Computed values

[DFT-PBE] spinel LiTi2O4 (space group Fd-3m): density of states within about 0.4 eV of the Fermi energy = 0.354 states/eV per atom
[DFT-PBE] ordered ZrIn1.5Al1.5 (space group P-4m2), neutral vacancy on the Al sublattice (V(Al)) (next to 4 Al, 4 In and 4 Zr), 32-atom cell: density of states within about 0.4 eV of the Fermi energy = 0.432 states/eV per atom
[GFN1-xTB (tight binding)] TiPt3SSe7 (space group Pm), Te substituting for Se (site 2 of 7), 1 in 14: density of states within about 0.4 eV of the Fermi energy = 0.415 states/eV per atom
[DFT-PBEsol] hexagonal close-packed zinc: density of states within about 0.4 eV of the Fermi energy = 0.208 states/eV per atom, polarization-averaged intraband plasma energy = 9.307 eV, free-carrier plasma energy in the ab plane = 8.622 eV, ω_p ∥ c = 10.54 eV, bulk resistivity × MFP, directional mean = 9.005 10⁻¹⁶ Ω m², ρ_0λ within the basal plane = 10.10 10⁻¹⁶ Ω m² [lab value: plasma energy = 10 eV]
[revPBE] TiWAl6 (space group C2/m): density of states within about 0.4 eV of the Fermi energy = 0.301 states/eV per atom
[DFT-PBEsol] CuAl7 (space group C2/m), Si-for-Al substitution (Si(Al)) (site 3 of 4), under -3.6% of biaxial strain in the (001) plane ({111} on the underlying cubic axes), 3.57% Si: density of states within about 0.4 eV of the Fermi energy = 0.356 states/eV per atom
[PBE+D3(BJ)] Nb2S3Te (space group P3m1), neutral Te vacancy, 24-atom cell (remark: doubtful): density of states within about 0.4 eV of the Fermi energy = 0.570 states/eV per atom
[r²SCAN+rVV10] Ge2SbGaTe5 (space group P3m1), Pb-for-Sb substitution (Pb(Sb)), 1 in 4: density of states within about 0.4 eV of the Fermi energy = 0.291 states/eV per atom
[DFT-PBEsol] NbW3Se8 (space group Pmm2), neutral Se vacancy (site 1 of 4), 24-atom cell: density of states within about 0.4 eV of the Fermi energy = 0.198 states/eV per atom
[DFT-PBE] nickel(II) sulfide (NiS), ultrathin sheet: density of states within about 0.4 eV of the Fermi energy = 1.083 states/eV per atom
[DFT-PBEsol] Ti2HfCN2 (space group Imm2), neutral Hf vacancy, 30-atom cell: density of states within about 0.4 eV of the Fermi energy = 0.276 states/eV per atom
[DFT (r2SCAN)] CdO (space group Fm-3m): density of states within about 0.4 eV of the Fermi energy = 0.171 states/eV per atom